[r²SCAN+rVV10] Ta5WMn4 [P4/mmm]: mean density of states in a window of roughly ±0.2 eV centred on E_F = 0.460 states/eV per atom
[r2SCAN] antiperovskite Sc3TlC: calculated VBM–CBM gap = 0.00 eV